| compound | system | theory | remark | result |
|---|---|---|---|---|
| polar orthorhombic (Pca21) HfO2 with Gd on 6.25% of the cation sites, Ti on 3.12% of the cation sites and compensating vacancies on 1.56% of the O sites | stress-free, one quasi-random Hf29Gd2TiO63 cell | HSE06 on r2SCAN+rVV10 geometries | not checked against measurements; 4f levels left out | calculated band gap (counting any defect levels) 4.33 eV |
| polar orthorhombic HfO₂ with Ce substituting for 9.38% of the cations | stress-free, Hf₂₉Ce₃O₆₄ SQS supercell, one configuration | r2SCAN+rVV10 | not checked against measurements | calculated band gap (counting any defect levels) 2.35 eV |
| (Al, V)-codoped t-ZrO₂ (P42/nmc) with dopants on 9.38% and 9.38% of cation sites, respectively | stress-free, Zr₂₆Al₃V₃O₆₄ SQS supercell, one configuration | HSE06 | not checked against measurements; the tetragonal cell is distorted, and is tetragonal only on average | calculated band gap (counting any defect levels) 3.89 eV |
| the 180° domain wall on (010) in polar orthorhombic (Pca21) HfO2 | with the tetragonal pattern reversed and the polar layers in register, which is locally Pbca, at -3% biaxial strain across the polar axis | r2SCAN+rVV10 | not checked against measurements | calculated band gap (of a single domain, on the supercell's k-mesh) 4.90 eV; calculated band gap (with the walls, on the supercell's k-mesh) 4.86 eV; valence band edge relative to a single domain's -0.02 eV; conduction band edge relative to a single domain's -0.06 eV |
| tetragonal (P42/nmc) ZrO2 with Sr on 3.12% of the cation sites and compensating vacancies on 1.56% of the O sites | clamped to the polar phase's (001) plane at +1% biaxial strain, in its own lowest orientation, one quasi-random Zr31SrO63 cell | HSE06 on r2SCAN+rVV10 geometries | not checked against measurements; the tetragonal cell is distorted, and is tetragonal only on average | calculated band gap (counting any defect levels) 5.58 eV |
| TiO₂ in the rutile structure with Mg on 1 of the Ti sites and 1 O site left vacant in 8 formula units | lowest-energy configuration found, (101) film coherently strained to RuO₂, space group P1 | HSE06 on r2SCAN+rVV10 geometries | not checked against measurements; for one orientation of the dopants | calculated band gap 3.78 eV |
| scandium-doped wurtzite AlN (33.3% of cation sites) | (0001) film, equibiaxial strain -1%, one SQS realization, cell contents Al₃₂Sc₁₆N₄₈ | HSE06 on r2SCAN+rVV10 geometries | this method missed its lab check | calculated band gap (counting any defect levels) 4.79 eV |
| La,Sc-codoped t-HfO₂ (P42/nmc) with 6.25% La and 6.25% Sc on the cation sublattice and 3.12% of O sites vacant for charge compensation | stress-free, Hf₂₈La₂Sc₂O₆₂ SQS supercell, one configuration | LDA | not checked against measurements; the tetragonal cell is distorted, and is tetragonal only on average | calculated band gap (counting any defect levels) 4.15 eV |
| Ca-Hf co-doped h-BN-like AlN (8.33% Ca, 8.33% Hf of cation sites), constrained to be planar | stress-free, Al₄₀Ca₄Hf₄N₄₈ SQS supercell, one configuration | HSE06 on r2SCAN+rVV10 geometries | this method missed its lab check | calculated band gap (counting any defect levels) 3.23 eV |
| polar orthorhombic (Pca21) HfO2 with Ga on 12.5% of the cation sites and Nb on 12.5% of the cation sites | stress-free, one quasi-random Hf24Ga4Nb4O64 cell, uniform polarization reversal with oxygen crossing the cation planes, through Pbcm | HSE06 on r2SCAN+rVV10 geometries | - | calculated band gap (at the transition state) 4.49 eV |
| rutile-phase TiO₂ containing 1 V in place of Ti and 1 N in place of O per 8 formula units | lowest-energy configuration found, relaxed to zero stress, space group Cm | HSE06 on r2SCAN+rVV10 geometries | not checked against measurements | calculated band gap 3.13 eV |
| Pca2_1 Hf₀.₅Zr₀.₅O₂:Sn with 6.25% Sn on the cation sublattice and 1.56% uncompensated O vacancies on the O sublattice | 0 GPa, one Hf₁₅Zr₁₅Sn₂O₆₃ quasirandom supercell, spatially uniform +P to −P switching, cross-plane oxygen motion through Pbcm | HSE06 on r2SCAN+rVV10 geometries | - | calculated band gap (at the transition state) 3.80 eV |
| ZrO₂ (polar orthorhombic Pca2₁) doped with Mg on 3.12% of the cation sublattice and charge-balanced by vacancies on 1.56% of O sites | biaxially strained (0%) (111) film, single Zr₃₁MgO₆₃ SQS, coherent polarization reversal through the tetragonal structure | HSE06 on r2SCAN+rVV10 geometries | - | calculated band gap (at the transition state) 5.44 eV |
| Hf₀.₅Zr₀.₅O₂ (polar orthorhombic Pca2₁) doped with Ca on 9.38% of the cation sublattice and charge-balanced by vacancies on 4.69% of O sites | stress-free, Zr₁₅Hf₁₄Ca₃O₆₁ SQS supercell, one configuration | HSE06 on r2SCAN+rVV10 geometries | not checked against measurements; a more distorted form of the stress-free polar phase is lower | calculated band gap (counting any defect levels) 5.22 eV |
| cadmium-doped wurtzite ZnO (16.7% of cation sites) | stress-free, Zn₄₀Cd₈O₄₈ SQS supercell, one configuration | HSE06 | this method missed its lab check | calculated band gap (counting any defect levels) 2.15 eV |
| rocksalt-structured Ga₀.₇₅Sc₀.₂₅N with substitutional La at a cation fraction of 8.33% | stress-free, Ga₃₂Sc₁₂La₄N₄₈ SQS supercell, one configuration | HSE06 on r2SCAN+rVV10 geometries | this method missed its lab check | calculated band gap (counting any defect levels) 2.73 eV |
| wurtzite AlN with B on 16.7% of the cation sites | stress-free, one quasi-random Al40B8N48 cell, lowest unconstrained path found for polarization reversal in 48 formula units | HSE06 on r2SCAN+rVV10 geometries | - | calculated band gap (at the transition state) 5.36 eV |
| Pca2₁ ZrO₂ with Al on 6.25% and Ta on 6.25% of the cation sites | stress-free boundary conditions, one quasirandom Zr₂₈Al₂Ta₂O₆₄ simulation cell, whole-cell polarization switching that swaps polar and spacer layers | HSE06 on r2SCAN+rVV10 geometries | the band's highest image may be no saddle; another path to the same state is lower | calculated band gap (at the transition state) 5.66 eV |
| rock salt AlN with Hf on 12.5% of the cation sites and compensating vacancies on 4.17% of the cation sites | stress-free, one quasi-random Al40Hf6N48 cell | HSE06 on r2SCAN+rVV10 geometries | this method missed its lab check | calculated band gap (counting any defect levels) 3.45 eV |
| orthorhombic Pca2_1 ZrO₂:Y (6.25% of cation sites) with compensating vacancies on 1.56% and additional uncompensated vacancies on 3.12% of the O sites | stress-free, Zr₃₀Y₂O₆₁ SQS supercell, one configuration | HSE06 on r2SCAN+rVV10 geometries | not checked against measurements | calculated band gap (counting any defect levels) 1.79 eV |
| non-polar orthorhombic (Pbcn) HfO2 with Sc on 6.25% of the cation sites, compensating vacancies on 1.56% of the O sites and uncompensated vacancies on 1.56% of the O sites | stress-free, one quasi-random Hf30Sc2O62 cell | r2SCAN+rVV10 | not checked against measurements | calculated band gap (counting any defect levels) 1.76 eV |
| Ba-substituted m-phase Hf₀.₅Zr₀.₅O₂ (P21/c) with a Ba cation fraction of 3.12% and a compensating O-vacancy fraction of 1.56% | polar-phase (111) in-plane lattice, ε∥ = +1%, this phase in its lowest-energy epitaxial orientation, single quasirandom Zr₁₆Hf₁₅BaO₆₃ supercell | LDA | not checked against measurements | calculated band gap (counting any defect levels) 3.76 eV |
| SrHfO₃-based perovskite alloy with 1 Nb on the Hf sublattice and 1 N on the O sublattice per 8 formula units | space group P1, fully optimized lattice, most stable atomic arrangement found | r2SCAN+rVV10 | not checked against measurements | calculated band gap 3.27 eV |
| boron-doped wurtzite GaN (8.33% of cation sites) | Ga₄₄B₄N₄₈ SQS (one configuration), (0001) film strained biaxially by -2%, homogeneous +P to -P or reverse switching through the layered hexagonal structure | HSE06 on r2SCAN+rVV10 geometries | - | calculated band gap (at the transition state) 3.34 eV |